First-principles data

crystal & space group & case & method & remark & result \\
\hline
Ta segregated to the coincidence interface between Ru(0001) and N-terminated TaN(0001) in the WC structure & - & one solute atom per 1.01 nm², matched at 16:13 surface cells, rotated by 13.9°, TaN strained by 2.2% and 2.2% & DFT-r2SCAN & not checked against measurements; an idealized interface, with no sites tried inside the TaN; the fracture surfaces are metastable & free-surface segregation energy, solute on the TaN fracture surface, referenced to a substitutional site in bulk ruthenium (negative if bound) -1.37 eV \\
zirconium carbide ZrC & Fm$\bar{3}$m, No. 225 & point defect $\mathrm{W_{i}}$ & PBEsol on r²SCAN geometries & not checked against measurements & W defect formation energy (reference: elemental bulk W) 8.96 eV \\